{"formula": "Ta3MoN2", "sg": "P3m1", "xc": "r2SCAN", "cell volume per atom [Å^3/atom]": 13}
{"formula": "LiAlSe2", "sg": "R3m, No. 160", "xc": "SevenNet-0 (machine-learned potential)", "cell volume per atom [Å^3/atom]": 24}
{"formula": "AgF2H", "sg": "R-3m, No. 166", "case": "+2% (0001) biaxial strain", "xc": "LDA", "cell volume per atom [Å^3/atom]": 13}
{"formula": "Ti2Mg3Al3", "sg": "Pmmm, No. 47", "xc": "mBEEF", "average DOS within approximately ±0.2 eV of the Fermi level [states/eV per atom]": 0.457}